Calculated properties

According to HSE06, a neutral Y-on-Sc antisite (Y_Sc) (site 2 of 4) in monoclinic YSc4AlN6 (Cm, monoclinic) (calculated in a cell of 24 atoms) has a calculated widest gap near the Fermi level of 1.210 eV and a calculated gap between filled and empty levels of 1.210 eV.

At the HSE06 level, N at the O position (N_O) (next to 1 Lu and 2 Ta) in monoclinic LuTaO4 (C2/m, monoclinic) (1-in-24 replacement) shows a calculated widest gap near the Fermi level of 2.363 eV, a calculated gap between filled and empty levels of 2.363 eV, a net spin moment of the cell of 1 μB and a largest spin moment on one atom of 0.663 μB.